DFT results

a collision-limit estimate on CCSD(T)//PBE0-D3(BJ) with Lindemann falloff run on gas-phase reaction Al(CH3CH(CH2)CH3)2(dmap) → Al(CH3CH(CH2)CH3)(dmap) + CH3CH(CH2)CH3, dmap: 1-dimethylamino-2-propoxide (remark: not checked against measurements) finished: log10 of an upper bound on the rate constant in s⁻¹ (300 °C, in 100 Pa of N2) = -10.4